Simulation summary

formula; symmetry; case; method; remark; result
diamond cubic Si; Fd-3m; Ge on Si's site next to S on Si's site, net spin 0 μB at charge +2 and 1 μB at charge +1; DD-r²SCAN; -; "(2+/+) double donor level above the valence band 0.42 eV; (2+/+) double donor level below the conduction band 0.73 eV"
Mg3CdTe4; P-43m; As on Mg's site, an ordered alloy; DD-RSH-CAM; "spin-orbit coupling matters here, and is left out; a charge may not be stable"; "(2-/3-) triple acceptor level above the valence band 3.32 eV; (2-/3-) triple acceptor level below the conduction band 0.04 eV"
zinc-blende InP; -; Pd-for-In substitution, net spin 3 μB at charge 0 and 2 μB at charge -1; DD-r²SCAN; the spin is unsure; "acceptor ionization energy (0/-) 0.74 eV; (0/-) acceptor level below the conduction band 0.74 eV"
yttrium aluminum nitride YAl₃N₄; Cm, #8; Re-for-Al substitution, an ordered alloy, on the 2a site with 4 N neighbours at a mean 1.96 Å; G₀W₀@r²SCAN + r²SCAN relaxation energies; "spin-orbit coupling matters here, and is left out; less sure for a partly filled d or f shell; an unsure finite-size correction; the host's gap may be too narrow; not converged with the cell's size; not checked against measurements"; (4+/3+) transition level above the valence band 0.73 eV
ferroelectric LiNbO₃; -; Mn-for-Nb substitution; DD-RSH-CAM; "less sure for a partly filled d or f shell; a charge may not be stable; this method missed its lab check"; "(2+/+) double donor level above the valence band 2.14 eV; (2+/+) double donor level below the conduction band 4.05 eV; (+/0) donor level above the valence band 2.22 eV; donor ionization energy (+/0) 3.98 eV; acceptor ionization energy (0/-) 2.35 eV; (0/-) acceptor level below the conduction band 3.84 eV"
MgZn7Se8; F-43m; Cu on Zn's site, an ordered alloy, on the 4b site with 4 Se neighbours at a mean 2.47 Å; HSE; "less sure for a partly filled d or f shell; the host's gap may be too narrow; this method missed its lab check"; "acceptor ionization energy (0/-) 0.80 eV; (0/-) acceptor level below the conduction band 1.70 eV"
wurtzite GaN; P63mc; Al on Ga's site next to Li on Ga's site, net spin 3 μB at charge +1 and 2 μB at charge 0; r²SCAN; "the same atoms are lower as another defect; the spin is unsure; one charge would lose its carrier to a band; this method missed its lab check"; "(+/0) donor level above the valence band -0.15 eV; donor ionization energy (+/0) 2.51 eV"
HfZrO4; Pc; Mg on Hf's site next to interstitial H, net spin 1 μB at charge -2 and 0 μB at charge -3; HISS; "one charge is never the lowest (negative U); the pair isn't bound at some charges; this method missed its lab check"; "(2-/3-) triple acceptor level above the valence band 3.87 eV; (2-/3-) triple acceptor level below the conduction band 2.63 eV"
an extra Co atom in amorphous Na2Si2O5; -; mean over cells' lowest sites; DD-PBE0 on r²SCAN geometries; "not checked against measurements; a learned potential made the glass"; "(3+/2+) triple donor level above the valence band 1.26 eV; (2+/+) double donor level above the valence band 5.49 eV; (+/-) transition level above the valence band 6.23 eV"
hexagonal La2O3; P-3m1; Be on La's site; HSE; "r2SCAN misplaces the host's 4f levels; the host's gap may be too narrow; not checked against measurements"; "(3+/2+) triple donor level above the valence band 0.47 eV; (3+/2+) triple donor level below the conduction band 4.76 eV; (2+/+) double donor level above the valence band 0.94 eV; (2+/+) double donor level below the conduction band 4.30 eV; (+/-) transition level above the valence band 1.41 eV; (+/-) transition level below the conduction band 3.82 eV"
4H-SiC; P63mc; Mg on Si's site next to a vacancy of C, in its lowest form at each charge; HSE; not checked against measurements; "acceptor ionization energy (0/-) 2.25 eV; pressure coefficient of the (0/-1) transition level relative to the valence band maximum 1 meV/GPa; d[E_C − ε(0/-1)]/dP 1 meV/GPa"
cubic BAs; F-43m; As on B's site next to a vacancy of B, in its lowest form at each charge; DD-r²SCAN; not checked against measurements; "acceptor ionization energy (0/-) 0.76 eV; pressure coefficient of the (0/-1) transition level relative to the valence band maximum -2 meV/GPa; d[E_C − ε(0/-1)]/dP -4 meV/GPa"
Si₂CN₄; Aea2, #41; Pt-for-C substitution; r²SCAN with HSE06 band edges + a polaron self-interaction correction; "spin-orbit coupling matters here, and is left out; less sure for a partly filled d or f shell; the host's gap may be too narrow"; "(+/0) donor level above the valence band 0.68 eV; donor ionization energy (+/0) 5.10 eV"
corundum (Al₂O₃); -; pair made of a F-for-O substitution and a Zr-for-Al substitution, in its lowest form at each charge; HSE; "the spin is unsure; not checked against measurements"; "(+/0) donor level above the valence band 6.51 eV; pressure coefficient of the (+1/0) transition level relative to the valence band maximum 21 meV/GPa; d[E_C − ε(+1/0)]/dP 30 meV/GPa"
wurtzite ZnO; P63mc; Ag on Zn's site next to S on O's site, in its lowest form at each charge; r²SCAN; "its two charges lie on unlike sites or axes; one charge would lose its carrier to a band; not checked against measurements"; "(3+/0) transition level above the valence band -0.28 eV; pressure coefficient of the (+3/0) transition level relative to the valence band maximum -24 meV/GPa; d[E_C − ε(+3/0)]/dP 34 meV/GPa"
free-standing puckered GeSe ML with Si at one Ge site; -; -; r²SCAN+rVV10; "one charge is never the lowest in HSE06 (negative U); an unsure charge correction; such values missed their lab check"; "(-/2-) double acceptor level above the valence band 1.55 eV; (-/2-) double acceptor level below the conduction band 0.06 eV; defect level ε(-1/-2) with respect to the vacuum level -3.44 eV"